Computed values

Task: estimate the r2SCAN ΔSCF on r2SCAN+rVV10 geometries result for a C atom (in C4H12N, which has no bond to the surface; bonded to N and 3 C) of reacted tBuNH2 (turned into C4H12N (with H from the slab, with no bond to the surface)) on amorphous SiO2 with 4.1 OH per nm² (coverage 0.69 per nm²) (remark: its lab check passed, but had no case like this; one small patch, and a learned potential made the glass; the surface is metastable, as it has a lower form; other products may be lower).
Answer: binding energy Eb of the carbon 1s level with respect to the vacuum level of the surface without adsorbates (calibrated to one measured line) 292.48 eV